- SiMe3Cl adsorbed on GaN(10-10), with one F on each top Ga and one H on each top N, non-dissociative adsorption, θ = 1.01 nm⁻²: RPBE-D3//r2SCAN+rVV10 (remark: not checked against measurements; at best metastable, as a reacted form is lower in r2SCAN+rVV10) E_slab+ads − E_slab − E_ads,free -0.61 eV
- CH₃Cl adsorbed on Al-terminated D023-ZrAl₃(110): rev-vdW-DF2 (remark: this method missed its lab check) chemisorption or physisorption energy (negative if bound) -0.37 eV, energy of formation from CH₄(g), HCl(g) and H₂(g) 0.47 eV
- WO2F2 adsorbed on Si-terminated tetragonal WSi2(112) precovered with 4.8 O per nm², 1.24 nm² cell: r2SCAN+rVV10//rev-vdW-DF2 (remark: the same calculation in rev-vdW-DF2 missed its lab check on clean surfaces; the surface itself rearranges) chemisorption or physisorption energy (negative if bound) -3.86 eV, change in adsorbate binding energy from the clean surface (positive = weakened, negative = strengthened) -0.39 eV
- W(CO)₆ on unpassivated AlN(101̄0), non-dissociative adsorption, θ = 1.08 nm⁻²: r2SCAN+rVV10 (remark: not checked against measurements; at best metastable, as a reacted form is lower in r2SCAN+rVV10; a bond of the surface opens) E_slab+ads − E_slab − E_ads,free -4.02 eV
- SrO-terminated tetragonal SrTiO₃(001), hydroxylated with 3.3 two-Sr-bridging OH and 3.3 lattice OH per nm², with MoO₂Cl₂ adsorbed, non-dissociative adsorption, θ = 0.83 nm⁻²: RPBE-D3//r2SCAN+rVV10 (remark: not checked against measurements; the real surface's reconstruction is left out; the surface is metastable, as it has a lower form; at best metastable, as a reacted form is lower in r2SCAN+rVV10) E_slab+ads − E_slab − E_ads,free -2.71 eV
- MoO₂Cl₂ on unpassivated InAs(110), non-dissociative adsorption, θ = 0.64 nm⁻²: ωB97M-V//r2SCAN+rVV10 (remark: the same calculation in r2SCAN+rVV10 missed its lab check) E_slab+ads − E_slab − E_ads,free -1.36 eV
- Ru(EtCp)2 adsorbed on bare monoclinic HfO2(001), coverage 0.95 per nm², intact: rev-vdW-DF2//r2SCAN+rVV10 (remark: not checked against measurements; partly dissociated, with a bond stretched by over 18%; the surface is metastable, as it has a lower form; a bond of the surface opens) E_slab+ads − E_slab − E_ads,free -0.81 eV
- AlH3(N(CH3)3) adsorbed on Ir(111) precovered with 3.1 acac per nm², 1.61 nm² cell, acac: acetylacetonate: rev-vdW-DF2 (remark: this method missed its lab check on clean surfaces; a bond is so stretched that an adsorbate may be little more than its pieces; the layer rearranges into a higher form than its reference, and a lower one may exist; an adsorbed state may be short-lived; it may split as it lands; the layer has a lower arrangement that the search missed; the search may have missed a lower arrangement of the layer) chemisorption or physisorption energy (negative if bound) -3.52 eV
- SiH₃Cl at Ni-terminated Ni₂Si(100) (δ phase, b < a < c axis convention) precovered by 2.9 CH₂CHCH₂ per nm², slab area 1.05 × 10⁻¹⁴ cm² per cell: optB88-vdW//rev-vdW-DF2 (remark: the same calculation in rev-vdW-DF2 missed its lab check on clean surfaces; the layer rearranges into a higher form than its reference, and a lower one may exist) chemisorption or physisorption energy (negative if bound) -1.08 eV
- AlH3(N(CH3)3) adsorbed on Rh(111) precovered with 1.3 hfac per nm², 1.57 nm² cell, hfac: hexafluoroacetylacetonate: RPBE//rev-vdW-DF2 (remark: the same calculation in rev-vdW-DF2 missed its lab check on clean surfaces; it may split as it lands) chemisorption or physisorption energy (negative if bound) -3.28 eV
- CoI₂ adsorbed on the Co/Si-terminated CoSi₂(110) surface: optB88-vdW//rev-vdW-DF2 (remark: the same calculation in rev-vdW-DF2 missed its lab check) chemisorption or physisorption energy (negative if bound) -3.84 eV, E_form (ref. Co(s), HI(g), H₂(g)) -2.97 eV
- HI* on N(CH₃)₂-precovered Mo(110), 4.5 N(CH₃)₂ nm⁻², slab area 1.12 × 10⁻¹⁴ cm² per cell: rev-vdW-DF2 (remark: this method missed its lab check on clean surfaces; the layer rearranges into a higher form than its reference, and a lower one may exist) chemisorption or physisorption energy (negative if bound) -0.43 eV
- Hf(NMe2)4 adsorbed on fluorinated rutile SnO2(110), with 4.7 terminal F and 4.7 bridging F per nm², non-dissociative adsorption, θ = 0.78 nm⁻²: RPBE-D3//r2SCAN+rVV10 (remark: not checked against measurements; a lower structure may have been missed; depends on the slab's thickness; at best metastable, as a reacted form is lower in r2SCAN+rVV10) E_slab+ads − E_slab − E_ads,free -3.07 eV
- SiH2(NEt2)2 adsorbed on α-cristobalite SiO2(101) with 4.9 F per nm², coverage 0.61 per nm², intact: RPBE-D3//r2SCAN+rVV10 (remark: not checked against measurements) E_slab+ads − E_slab − E_ads,free -0.54 eV
- CO on fluorinated rutile GeO₂(110) (5.6 terminal F and 5.6 bridging F per nm²), non-dissociative adsorption, θ = 0.93 nm⁻²: rev-vdW-DF2//r2SCAN+rVV10 (remark: not checked against measurements; depends on the slab's thickness) E_slab+ads − E_slab − E_ads,free -0.14 eV
- HCOOH on unpassivated In₀.₅Ga₀.₅As(110), non-dissociative adsorption, θ = 0.69 nm⁻²: r2SCAN+rVV10 (remark: this method missed its lab check; the alloy is an ordered stand-in) E_slab+ads − E_slab − E_ads,free -0.91 eV
- SiH2(NHtBu)2 adsorbed on bare β-Ga2O3(010), non-dissociative adsorption, θ = 0.49 nm⁻²: ωB97M-V//r2SCAN+rVV10 (remark: not checked against measurements; the surface is metastable, as it has a lower form; at best metastable, as a reacted form is lower in r2SCAN+rVV10; a bond of the surface opens) E_slab+ads − E_slab − E_ads,free -3.61 eV
- HNMe2 adsorbed on hydroxylated monoclinic ZrO2(001), with 7.5 bridging OH per nm², non-dissociative adsorption, θ = 0.93 nm⁻²: ωB97M-V//r2SCAN+rVV10 (remark: not checked against measurements) E_slab+ads − E_slab − E_ads,free -1.18 eV
- AlH3(N(CH3)3) adsorbed on Al/Rh-terminated RhAl(110) precovered with 15.8 Al per nm², slab area 1.01 × 10⁻¹⁴ cm² per cell: rev-vdW-DF2 (remark: this method missed its lab check on clean surfaces; the surface itself rearranges; an adsorbed state may be short-lived) chemisorption or physisorption energy (negative if bound) -1.30 eV
- atomic N adsorbed on diamond(111), with one H on each top C atom, θ = 1.14 nm⁻²: r2SCAN+rVV10 (remark: not checked against measurements; at best metastable, as a reacted form is lower in r2SCAN+rVV10) E_slab+ads − E_slab − E_ads,free -0.10 eV, adsorption energy relative to ½ N₂ 4.70 eV
- SiH2(NEt2)2 adsorbed on W(110), with half a layer of O in threefold hollows (2×1), non-dissociative adsorption, θ = 0.59 nm⁻²: rev-vdW-DF2 (remark: not checked against measurements; at best metastable, as a reacted form is lower in r2SCAN+rVV10) E_slab+ads − E_slab − E_ads,free -1.48 eV
- CoH(PF₃)₄ adsorbed on the N(CH₃)₂-precovered (2.6 nm⁻²), Co/Si-terminated CoSi(100) surface, slab area 1.56 × 10⁻¹⁴ cm² per cell: rev-vdW-DF2 (remark: this method missed its lab check on clean surfaces; it may split as it lands) chemisorption or physisorption energy (negative if bound) -0.50 eV, change in adsorbate binding energy from the clean surface (positive = weakened, negative = strengthened) 0.21 eV
- SiH₂Cl₂ adsorbed on a silicon-terminated Mo₃Si(110) slab precovered with 5.9 iodine atoms per nm², slab area 1.35 × 10⁻¹⁴ cm² per cell: rev-vdW-DF2 (remark: this method missed its lab check on clean surfaces; an adsorbed state may be short-lived) chemisorption or physisorption energy (negative if bound) -0.26 eV
- SiHMe3 adsorbed on bare rutile TiO2(110), coverage 0.87 per nm², intact: ωB97M-V//r2SCAN+rVV10 (remark: not checked against measurements; depends on the slab's thickness; at best metastable, as a reacted form is lower in r2SCAN+rVV10) E_slab+ads − E_slab − E_ads,free -0.98 eV
- Al(CH3CH(CH2)CH3)2(Me-amd) adsorbed on Al/Cu-terminated η2-CuAl(001) (axes b < c < a), Me-amd: N,N'-dimethylacetamidinate: RPBE//rev-vdW-DF2 (remark: the same calculation in rev-vdW-DF2 missed its lab check; some starts fell apart, so it may be short-lived) chemisorption or physisorption energy (negative if bound) 0.16 eV, energy of formation from Al(s), CH₄(g), NH₃(g) and H₂(g) 10.99 eV
- AlCl3 adsorbed on Al/Sc-terminated Al3Sc(111) precovered with 2.5 (MeCp) per nm², 2.03 nm² cell: RPBE//rev-vdW-DF2 (remark: the same calculation in rev-vdW-DF2 missed its lab check on clean surfaces; the surface itself rearranges; the layer rearranges into a higher form than its reference, and a lower one may exist; an adsorbed state may be short-lived; it may split as it lands; may include a further rebuilding of the surface) chemisorption or physisorption energy (negative if bound) 0.13 eV
- SiCl4 adsorbed on Si-terminated NbSi2(10-12) precovered with 16.3 F per nm², 1.53 nm² cell: RPBE//rev-vdW-DF2 (remark: the same calculation in rev-vdW-DF2 missed its lab check on clean surfaces; the surface itself rearranges; the layer rearranges into a lower form than its reference; the layer has a lower arrangement that the search missed; may include a further rebuilding of the surface) chemisorption or physisorption energy (negative if bound) 0.16 eV, change in adsorbate binding energy from the clean surface (positive = weakened, negative = strengthened) -0.06 eV
- H₂ on clean Cu(100), non-dissociative adsorption, θ = 0.99 nm⁻²: r2SCAN+rVV10 (remark: this method missed its lab check) E_slab+ads − E_slab − E_ads,free -0.08 eV
- Al(CH3)2Cl adsorbed on Al/Ir-terminated IrAl(110) precovered with 2.9 PF3 per nm², 1.02 nm² cell: rev-vdW-DF2 (remark: this method missed its lab check on clean surfaces; a bond is so stretched that an adsorbate may be little more than its pieces; it may split as it lands) chemisorption or physisorption energy (negative if bound) -1.66 eV, change in adsorbate binding energy from the clean surface (positive = weakened, negative = strengthened) 0.27 eV
- Rh(CH2CHCH2)(CO)2 adsorbed on Si-terminated MnP-type RhSi(011) (axes b < a < c) precovered with 3.8 CH2CHCH2 per nm², slab area 1.58 × 10⁻¹⁴ cm² per cell: r2SCAN+rVV10//rev-vdW-DF2 (remark: the same calculation in rev-vdW-DF2 missed its lab check on clean surfaces; the layer has a lower arrangement that the search missed) chemisorption or physisorption energy (negative if bound) -2.13 eV, change in adsorbate binding energy from the clean surface (positive = weakened, negative = strengthened) 1.02 eV
- NF₃ adsorbed on fluorinated bixbyite Y₂O₃(111) with 3.1 bridging F per nm², non-dissociative adsorption, θ = 0.52 nm⁻²: ωB97M-V//r2SCAN+rVV10 (remark: not checked against measurements; at best metastable, as a reacted form is lower in r2SCAN+rVV10) E_slab+ads − E_slab − E_ads,free -0.44 eV
- Ni(dmap)2 adsorbed on Ni/Si-terminated NiSi(111) precovered with 2.6 N(CH3)2 per nm², 1.54 nm² cell, dmap: 1-dimethylamino-2-propoxide: optB88-vdW//rev-vdW-DF2 (remark: the same calculation in rev-vdW-DF2 missed its lab check on clean surfaces; the layer rearranges into a higher form than its reference, and a lower one may exist) chemisorption or physisorption energy (negative if bound) -2.93 eV